Within r2SCAN+rVV10, the reaction As-As + H2 → As-H + H-As of one molecule with one As-As bond in amorphous-phase As2Se3 (at one 2.54 Å bond picked for a low transition state, with the attacked As bonded to 2 Se and 1 As, and the leaving As to 2 Se and 1 As at angles of 84° and 99° to the bond, at the transition state) (remark: a learned potential made the glass; other bonds change too; the gap nearly closes, so one determinant may be unreliable) is found to have a d(As_attacked–As_leaving) of 4.38 Å, an internuclear distance r between the target arsenic and the molecule's hydrogen atom that attacks it of 2.97 Å, a H···H distance (attacking atom of the molecule to transferred atom) of 0.76 Å and a distance d(As–H) between the leaving and transferred atoms of 2.30 Å.